[DFT (r2SCAN)] In4Ga3AlP8 (space group Cm), neutral P vacancy (next to 1 Al and 3 In), 32-atom cell (remark: doubtful: the moment doesn't fit the electron count, so bands are partly filled on this k-mesh): net spin moment of the cell = 0.778 μB, largest spin moment on one atom = 0.075 μB
[DFT (LDA)] WRhPt (space group I4mm), (110) surface, 3.9 Å film (remark: doubtful): density of states within about 0.2 eV of the Fermi level = 0.986 states/eV per atom